r²SCAN run on AlGa2B2As5 [P1], Cm ordering, 42% unlike pairs finished: lattice parameter a = 3.739 angstrom, length of lattice vector b = 5.300 angstrom, c lattice constant = 10.05 angstrom, ρ_calc = 4.953 g/cm^3, mean nearest-neighbour (NN) spacing = 2.217 angstrom
HSE run on Be2Zn2STe3 [Pmm2], at 1 GPa finished: lattice parameter a = 3.991 angstrom, length of lattice vector b = 4.020 angstrom, c lattice constant = 11.39 angstrom, ρ_calc = 5.122 g/cm^3, mean nearest-neighbour (NN) spacing = 2.417 angstrom, shortest Te nearest-neighbour distance = 2.429 angstrom
r2SCAN+D3(BJ) run on SnS2 [R-3m], biaxial ε∥ = +1.5%, (10-10) plane finished: lattice parameter a = 3.659 angstrom, c lattice constant = 54.30 angstrom, ρ_calc = 4.298 g/cm^3, mean nearest-neighbour (NN) spacing = 2.559 angstrom, shortest Sn nearest-neighbour distance = 2.559 angstrom, largest Sn–ligand distance in the first coordination shell = 2.584 angstrom; vs lab value: unstrained SnS2 (hexagonal, P-3m1): density = 4.5 g/cm³; unstrained SnS2 (rhombohedral R-3m): a = 3.64, c = 53 Å
GGA-PBEsol run on Fe3Mn2Ni [C2/m], at 9 GPa finished: lattice parameter a = 11.67 angstrom, length of lattice vector b = 2.419 angstrom, c lattice constant = 4.200 angstrom, ρ_calc = 9.480 g/cm^3, mean nearest-neighbour (NN) spacing = 2.346 angstrom, mean Mn-site bond distance (CN = 12) = 2.396 angstrom